DFT results

Within hybrid DFT (HSE06), a neutral Pt-on-Ti antisite (site 1 of 4) in Ti4Pt4GeSi3 (R3m) (36-atom cell, from the pure elements) (remark: doubtful: it includes the strain energy of another functional's geometry) is found to have a formation energy E_f of 4.3 eV.
A neutral Sr-on-In antisite (SrIn) (site 3 of 4) in In9Mg2Sr (P4/mmm) (24-atom supercell, referenced to the pure elements) was studied in r2SCAN+D3(BJ)-ATM+SOC, where its formation energy E_f equals -0.5 eV.